Simulation summary

At the PBE0-1/3 level, Sb2SO6 [C2/c] (-2.25% biaxial strain in the (010) plane, other dimensions held) shows a computed smallest direct gap of 5.774 eV.
At the BEEF-vdW level, PtCoSi4 [#123] shows a ΔHf of -0.4 eV/atom.
At the SCAN level, HgGa4P4Te [R3m] shows an electronic density of states near the Fermi level (within about 0.2 eV) of 0.057 states/eV per atom.
At the r2SCAN+SOC level, LaAg2SnGe [I4mm] shows a computed band gap Eg of 0.0 eV.
At the r2SCAN meta-GGA level, θ-alumina [#12] (external pressure of 3 GPa) shows a first-shell O bond distance (max.) of 1.986 Å and a ΔV/V0 of -1.402 %.
According to PET-OMAD-S (machine-learned potential), BiCdCsCl6 [#149] has a B0 of 13 GPa.
At the DFT-LDA level, Rh4TiScGe4 [#65] shows an electronic density of states near the Fermi level (within about 0.4 eV) of 0.606 states/eV per atom.
According to r2SCAN+SOC, Cu2CaSiS3Se [Cm] has a conduction-band effective mass of 0.38 mₑ.
According to DFT (PBEsol), Hg2Cd3MgS6 [#156] has a B0 of 60 GPa.
According to PBEsol+D3(BJ), CdMg3SeTe3 [Amm2] has a lowest zone-centre optic mode frequency (negative when imaginary) of 30.16 cm^-1, a one-third of the trace of the high-frequency dielectric tensor of 6.099 and a long-wavelength refractive index n∞ averaged over polarisation directions of 2.470.
At the r2SCAN meta-GGA level, Zn2Rb2OSe2 [#12] shows a V/N of 24 Å^3/atom.
At the r2SCAN meta-GGA level, CdLiPSe4 [#82] shows a lowest zone-centre optic mode frequency (negative when imaginary) of 38.37 cm^-1, a one-third of the trace of the high-frequency dielectric tensor of 5.154, a long-wavelength refractive index n∞ averaged over polarisation directions of 2.270 and a refractive index difference ne − no of 0.012.
At the r2SCAN+SOC level, LaBaS2F [#129] shows a computed smallest direct gap of 0.812 eV.
At the TASK level, ZrAs2O6F2 [#164] (external pressure of 8 GPa) shows a computed band gap Eg of 5.3 eV.
At the SOGGA level, Al2B3P4As [#160] shows a V/N of 15 Å^3/atom.
According to HSE06 hybrid DFT, InTlNa2Br4 [#10] has a computed band gap Eg of 3.2 eV.